Simulation summary

* Li₂Ga₂S₃Te in C2, monoclinic: DFT (PBEsol) G_H 19.11 GPa, VRH Young's modulus 49.61 GPa, VRH Poisson's ratio 0.298, v_L (polycrystal) 4.296 km/s, transverse sound velocity v_t of the polycrystalline aggregate 2.305 km/s
* Rb2AgAuCl5F in Fmm2, on the lattice of Cs2AgAuCl5F: hybrid DFT (HSE06) calculated minimum direct energy gap 2.101 eV
* V₂W₂S₇Te in P3m1, trigonal: rev-vdW-DF2 near-Fermi-level density of states (DOS, window half-width ≈ 0.4 eV) 0.333 states/eV per atom, spin polarisation in the vicinity of the Fermi level -21.97 %, largest on-site spin moment 0.719 μ_B
* Ca₂Nb₂SnGe in Cmcm, orthorhombic: DFT (PBEsol) average volume per atom 22.7 Å3/atom